gaseous Co(NMe2)⁺, quartet, cation of: (dimethylamido)cobalt | ωB97X-D3(BJ) | distance between Co and N: 1.821 angstrom